rev-vdW-DF2 run on Al(CH3CH(CH2)CH3)3Cl adsorbed on Al/Ru-terminated RuAl(110) finished: shortest interfacial Cl–Ru bond, adsorbate Cl to surface Ru = 2.45 Å, longest intra-adsorbate Al-C bond length = 2.06 Å, longest C–C bond in the adsorbed species = 1.54 Å, intramolecular C–H bond length of the adsorbed species = 1.16 Å, intramolecular Al–Cl bond length of the adsorbed species = 2.35 Å